Calculated properties

We ran r2SCAN+rVV10 on rescaled PBEsol geometries on the step along [-12-10] on the (10-10) surface of Co [P63/mmc] (unreconstructed, terrace ending in a close pair of planes, one layer high, from the vicinal (40-41) surface with terraces 15.8 Å wide, second lowest-energy edge termination in PBEsol, whose least coordinated atom is Co with 6 neighbours) (remark: this method missed its lab check) and found that its E_step per period along the step is 637 meV and its step energy per unit length is 258.4 meV/Å.
When the step along [01-1] (that of faces tilted towards (111)) on the (211) surface of W [Im-3m] (unreconstructed, one layer high, from the vicinal (855) surface with terraces 11.8 Å wide) is calculated with GGA-PBEsol (remark: the same calculation in r2SCAN+rVV10 missed its lab check; not converged with the slab's thickness or the k-mesh; depends on the convention for the terraces' area, here their perpendicular projection), the E_step per period along the step is 444 meV and the step energy per unit length is 99.6 meV/Å.
We ran GGA-PBEsol on the close-packed B-type step (triangular microfacet) on the Ti-terminated (111) surface of titanium mononitride (TiN) [Fm-3m, no. 225] (unreconstructed monolayer-high step on vicinal (332) with 13.8 Å wide terraces, second most favorable edge termination in PBEsol at the midpoint of the chemical potential range, 2-fold Ti as its least coordinated atom, N-deficient by 0.33 atoms per step repeat compared with bulk plus terraces) (remark: the same calculation in r2SCAN+rVV10 missed its lab check; the unreconstructed terrace may be unstable against steps) and found that its step energy per repeat unit at the midpoint of the pure-element chemical potential limits is 835 meV, its step formation energy β per unit length (chemical potentials halfway between the elemental limits) is 280.3 meV/Å, its step energy per repeat unit under Ti-rich conditions (Δμ_Ti = 0 relative to elemental Ti) is 187 meV and its step energy per repeat unit under N-rich conditions (Δμ_N = 0 relative to elemental N) is 1482 meV.
When the step along [1-12] on the (110) surface of Rh [Fm-3m] (unreconstructed, one layer high, from the vicinal (11 9 -1) surface with terraces 10.9 Å wide) is calculated with GGA-PBEsol (remark: the same calculation in r2SCAN+rVV10 missed its lab check), the E_step per period along the step is 291 meV and the step energy per unit length is 63.0 meV/Å.